Calculated properties

When ZnMnF6 (zinc manganese fluoride) (space group R-3) is calculated with r2SCAN+U, the average sound velocity vm is 3.01 km/s, the maximum sound velocity over all directions is 5.68 km/s, the min. single-crystal sound speed (all directions) is 2.20 km/s, the acoustic impedance Z (polycrystal) is 18.4 MRayl and the Cahill–Watson–Pohl κL,min at T = 300 K is 0.99 W/(m K).

We ran optB86b-vdW on RbLiO (space group Pnma) and found that its density ρ is 3.56 g/cc and its energy above the lowest-energy combination of other phases is 6 meV atom⁻¹.

When LiYB12 (lithium yttrium boride) (space group Fm-3m) is calculated with r²SCAN, the optical transmission window width above the lowest-energy plasmon is 1.71 eV, the width of the spectral range with hyperbolic behavior is 0.00 eV, the chroma is 6, the L* value is 65, the CIELAB a* is -4 and the b* is -4.

We ran r²SCAN on the Pr-Pd-Ga compound PrPd2Ga3 (space group P6/mmm) and found that its relative spread of the superconducting gap over the Fermi surface (r2SCAN, with any SOC correction) is 99 %, its defect-free London length λL calculated with r2SCAN, including the spin-orbit correction if any is 43 nm, its ξ_clean (r²SCAN, incl. spin-orbit coupling correction, if any) is 545 nm, its λ⟨ω²⟩ (r2SCAN, with any SOC correction) is 94 meV² and its logarithmic average phonon frequency ω_log in r2SCAN, including any spin-orbit correction is 11.8 meV.